Simulation summary

According to PBEsol ΔSCF on r2SCAN+rVV10 geometries, a C atom (bonded to 3 H and Ga; C-Ga 1.95 Å; one of 2 alike) of intact adsorbed GaMe3 on bare (111)-oriented iridium surface (adsorbed at an areal density of 0.98/nm²) (remark: not checked against measurements; at best metastable, as a reacted form is lower) has a C 1s core-level shift (CLS) referenced to C with 3 H and one Ga as bonded neighbors in the free TMGa molecule, corrected by adding the work function of the adsorbate-free surface of -0.54 eV. According to RPBE ΔSCF on r2SCAN+rVV10 geometries, a C atom (bonded to 2 H, C and Al; one of 2 alike) of intact adsorbed AlEt3 on CoSi$_2$(111) without adsorbates, its outer trilayer consisting of one Co plane between two Si planes (adsorbed at an areal density of 0.91/nm²) (remark: not checked against measurements; at best metastable, as a reacted form is lower) has a core-level C 1s binding-energy shift (relative to C bonded to 2 H, C and Al in gaseous AlEt3, after adding the adsorbate-free surface's work function) of -1.35 eV. According to r2SCAN ΔSCF on r2SCAN+rVV10 geometries, a C atom (in C3H9Si; bonded to 3 H and Si; one of 3 alike) of reacted SiMe3Cl (split into C3H9Si (on O) and Cl (on In)) on amorphous InGaZnO$_4$ with 6.9 OH groups/nm² (adsorbed at an areal density of 0.86/nm²) (remark: not checked against measurements; one small patch, and a learned potential made the glass; the surface is metastable, as it has a lower form; other products may be lower) has a shift of the carbon 1s binding energy from that of carbon bonded to 3 H and one Si in trimethylsilyl chloride vapour of -0.75 eV, an initial-state part of the C 1s shift (relative to C bonded to 3 H and Si in gaseous SiMe3Cl) of 0.04 eV and a final-state (screening) part of the C 1s shift (relative to C bonded to 3 H and Si in gaseous SiMe3Cl) of -0.79 eV. According to HSE06 ΔSCF on r2SCAN+rVV10 geometries, a C atom (in C6H20AlN3; bonded to 3 H and N; C-N 1.45 Å; one of 2 alike) of reacted Al(NMe2)3 (turned into C6H20AlN3 (with H2 from the slab, on O)) on amorphous SiO$_2$ with 4.1 OH groups/nm² (adsorbed at an areal density of 0.69/nm²) (remark: not checked against measurements; one small patch, and a learned potential made the glass; the surface is metastable, as it has a lower form; other products may be lower) has a C 1s XPS chemical shift from C bound to 3 H and one N in gas-phase Al[N(CH3)2]3 of 0.05 eV. According to PBEsol ΔSCF on HSE06 geometries, a C atom (bonded to 4 Si at 1.88 Å; 6.4 Å into the 4H-SiC from the interface at the Si face (0001) of 4H-SiC) in a stack of model 3 of a 4H-SiC slab with SiO$_2$-covered polar surfaces (remark: atoms' shifts narrowly missed their lab check; one small model of the interface) has a C 1s core-level shift with respect to the mean binding energy in the 4H-SiC interior of -0.02 eV, an initial-state C 1s core-level BE shift with the mean line inside the 4H-SiC taken as zero of -0.02 eV and a screening contribution to the C 1s binding energy shift relative to the average in the 4H-SiC interior of 0.00 eV. At the PBEsol ΔSCF on r2SCAN+rVV10 geometries level, a C atom (bonded to H, 2 C and Pt; one of 3 alike) of intact adsorbed Pt(MeCp)Me3 on bare, unpassivated (0001) surface of the α polymorph of Al$_2$O$_3$ (adsorbed at an areal density of 0.73/nm²) (remark: not checked against measurements) shows a core-level C 1s binding-energy shift (relative to C bonded to H, 2 C and Pt in gaseous Pt(MeCp)Me3, 1.41, 1.43 and 2.33 Å from its heavy neighbours) of -0.10 eV. At the PBEsol ΔSCF on r2SCAN+rVV10 geometries level, a C atom (in C3H7ClSi; bonded to 3 H and C) of reacted Si(nPr)Cl3 (split into C3H7ClSi (on O and Ru) and 2 × Cl (on Ru)) on (2×2)-O/Ru(0001) (0.25 ML, hcp hollow) (adsorbed at an areal density of 0.99/nm²) (remark: not checked against measurements; other products may be lower; the hole is probably overscreened in this small cell; a charge-transfer final state, so the main line may lie higher) shows a core-level C 1s binding-energy shift (relative to C bonded to 3 H and C in gaseous Si(nPr)Cl3, after adding the adsorbate-free surface's work function) of -0.77 eV. According to PBEsol ΔSCF on r2SCAN+rVV10 geometries, a C atom (bonded to 3 H and Si; one of 3 alike) of intact adsorbed SiHMe3 on pristine C54 TiSi$_2$(001) (adsorbed at an areal density of 0.64/nm²) (remark: not checked against measurements; the thin slab distorts; the surface is metastable, as it has a lower form; at best metastable, as a reacted form is lower; the hole is probably overscreened in this small cell) has a core-level C 1s binding-energy shift (relative to C bonded to 3 H and Si in gaseous SiHMe3, after adding the adsorbate-free surface's work function) of -1.17 eV.